DFT results

hybrid DFT (HSE06) predicts that C49-titanium disilicide (uniaxial strain ε = +4.5% along [001]) has an electronic density of states near the Fermi level (within about 0.2 eV) of 0.219 states/eV per atom, a total energy per atom referenced to zero strain of 25.05 meV/atom and a uniaxial stress (tension positive) of 12.50 GPa.

AM05 predicts that InGaTe (P3m1) has an electronic density of states near the Fermi level (within about 0.2 eV) of 0.327 states/eV per atom and an avg. Fermi velocity v<sub>F</sub> of 8.006 10⁵ m/s.

DFT (r2SCAN) gives NiAs-type scandium monotelluride an electronic density of states near the Fermi level (within about 0.2 eV) of 0.775 states/eV per atom and an avg. Fermi velocity v<sub>F</sub> of 2.960 10⁵ m/s.

DFT (r2SCAN) predicts that the Ba-Zr-Ag compound BaZrAg (P4/nmm, No. 129) has an electronic density of states near the Fermi level (within about 0.2 eV) of 1.357 states/eV per atom, an intraband plasma frequency ω<sub>p</sub> (isotropic average) of 2.558 eV, a basal-plane Drude plasma energy ħω_p of 2.945 eV, a mean ρ<sub>0</sub> × λ over crystal directions of 18.81 10⁻¹⁶ Ω m², a basal-plane ρλ of 14.82 10⁻¹⁶ Ω m² and a (ρλ)_c of 40.72 10⁻¹⁶ Ω m².

TM predicts that the Mg-Ag-Cu compound Mg<sub>4</sub>AgCu (I422, No. 97) has an electronic density of states near the Fermi level (within about 0.2 eV) of 0.347 states/eV per atom.

hybrid DFT (HSE06) gives the Sr-Y-Ga compound SrYGa<sub>2</sub> (Amm2, No. 38) (remark: doubtful: the average over energy may be far from the value at the Fermi level itself, and can even change the other way) an electronic density of states near the Fermi level (within about 0.2 eV) of 0.388 states/eV per atom.

DFT-PBEsol predicts that the In-Zr-Ag compound InZrAg (P6<sub>3</sub>/mmc, No. 194) (fixed MgZrAg cell) has an electronic density of states near the Fermi level (within about 0.2 eV) of 0.723 states/eV per atom, an intraband plasma frequency ω<sub>p</sub> (isotropic average) of 4.858 eV, a basal-plane Drude plasma energy ħω_p of 3.012 eV, a ħω_p,c of 7.256 eV, a mean ρ<sub>0</sub> × λ over crystal directions of 10.60 10⁻¹⁶ Ω m² and a basal-plane ρλ of 23.24 10⁻¹⁶ Ω m².

vdW-DF3-opt1 gives the La-Pd-Ni-Zn compound LaPdNiZn (R3m, No. 160) an electronic density of states near the Fermi level (within about 0.2 eV) of 0.486 states/eV per atom and an avg. Fermi velocity v<sub>F</sub> of 4.503 10⁵ m/s.

DFT (r2SCAN) predicts that the Sr-Au-Ag compound SrAu<sub>4</sub>Ag (F-43m, No. 216) (remark: doubtful) has an electronic density of states near the Fermi level (within about 0.2 eV) of 0.400 states/eV per atom.

DFT (r2SCAN) predicts that the scandium vanadium nitride ScV<sub>2</sub>N<sub>3</sub> (Immm, No. 71) has an electronic density of states near the Fermi level (within about 0.2 eV) of 0.605 states/eV per atom, an intraband plasma frequency ω<sub>p</sub> (isotropic average) of 4.787 eV and a mean ρ<sub>0</sub> × λ over crystal directions of 8.300 10⁻¹⁶ Ω m².

DFT (r2SCAN) gives In3AlBi4 (Pm) an electronic density of states near the Fermi level (within about 0.2 eV) of 0.031 states/eV per atom.

LDA (VWN) gives the La-Cu-Ga compound LaCu<sub>4</sub>Ga (Cmmm, No. 65) an electronic density of states near the Fermi level (within about 0.2 eV) of 0.490 states/eV per atom.

DFT (r2SCAN) gives the Pd-Au compound PdAu (R-3m, No. 166) an electronic density of states near the Fermi level (within about 0.2 eV) of 0.604 states/eV per atom, an avg. Fermi velocity v<sub>F</sub> of 5.245 10⁵ m/s, an intraband plasma frequency ω<sub>p</sub> (isotropic average) of 6.006 eV, a basal-plane Drude plasma energy ħω_p of 6.135 eV, a ħω_p,c of 5.739 eV and a mean ρ<sub>0</sub> × λ over crystal directions of 9.576 10⁻¹⁶ Ω m².

DFT-PBEsol predicts that the W-Mo compound W<sub>5</sub>Mo (P-3m1, No. 164) has an electronic density of states near the Fermi level (within about 0.2 eV) of 0.501 states/eV per atom, an intraband plasma frequency ω<sub>p</sub> (isotropic average) of 7.869 eV, a basal-plane Drude plasma energy ħω_p of 7.864 eV, a ħω_p,c of 7.878 eV, a mean ρ<sub>0</sub> × λ over crystal directions of 7.582 10⁻¹⁶ Ω m² and a basal-plane ρλ of 7.643 10⁻¹⁶ Ω m².

MGGAC predicts that rock-salt bismuth monoselenide has an electronic density of states near the Fermi level (within about 0.2 eV) of 0.801 states/eV per atom and an avg. Fermi velocity v<sub>F</sub> of 8.889 10⁵ m/s.

r²SCAN+rVV10 gives gamma''-NbNi<sub>3</sub> (I4/mmm, No. 139) (uniaxial strain ε = +2% along [001]) an electronic density of states near the Fermi level (within about 0.2 eV) of 0.399 states/eV per atom, an avg. Fermi velocity v<sub>F</sub> of 4.209 10⁵ m/s, a total energy per atom referenced to zero strain of 3.327 meV/atom and a uniaxial stress (tension positive) of 4.548 GPa.

DFT-PBEsol gives Sn2SiGe2 (R3m) an electronic density of states near the Fermi level (within about 0.2 eV) of 0.122 states/eV per atom.

DFT (LDA) gives the Cu-Zn compound Cu<sub>3</sub>Zn (P4/mmm, No. 123) an electronic density of states near the Fermi level (within about 0.2 eV) of 0.283 states/eV per atom and an avg. Fermi velocity v<sub>F</sub> of 9.849 10⁵ m/s.

DFT-PBEsol predicts that the Mg-Hf-Zr compound Mg<sub>3</sub>Hf<sub>4</sub>Zr<sub>2</sub> (P-1, No. 2) (P = 3 GPa) has an electronic density of states near the Fermi level (within about 0.2 eV) of 0.602 states/eV per atom.

hybrid DFT (HSE06) gives the titanium tantalum vanadium carbide Ti<sub>2</sub>TaVC<sub>2</sub> (Cm, No. 8) an electronic density of states near the Fermi level (within about 0.2 eV) of 0.494 states/eV per atom.

hybrid DFT (HSE06) gives Mn2VAl3 (P4/mmm) an electronic density of states near the Fermi level (within about 0.2 eV) of 0.278 states/eV per atom, a spin polarisation near the Fermi level of -56.28 % and a max. atomic spin moment m<sub>s</sub> of 3.874 Bohr magnetons.

DFT (LDA) predicts that W<sub>2</sub>SnS<sub>4</sub>Se<sub>2</sub> (P3m1, No. 156) has an electronic density of states near the Fermi level (within about 0.2 eV) of 0.174 states/eV per atom.

SG4 gives AgSbSe (C2/m, No. 12) an electronic density of states near the Fermi level (within about 0.2 eV) of 0.252 states/eV per atom.

WC gives CaF2-type nickel disilicide an electronic density of states near the Fermi level (within about 0.2 eV) of 0.297 states/eV per atom and an avg. Fermi velocity v<sub>F</sub> of 6.607 10⁵ m/s.